DFT results

Calculations on the (10-10) surface plane of Sc3NiAu2 (P-3m1, #164) (8.0 Å thick) with mTASK yield a WF of 2.74 eV.
With DFT-PBEsol, we obtain for the (100) surface plane of tetragonal CrB (I41/amd, #141) (7.2 Å thick) a mean nearest-neighbour (NN) spacing of 1.931 Å, a geometric slab thickness excluding atomic radii of 5.771 Å and a minimum distance between any two atoms of 1.720 Å.